W (Pm-3n), Pd substituting for W (12-fold site), 1 in 32
functional: r2SCAN+rVV10
ΔE_sub: 0.42 eV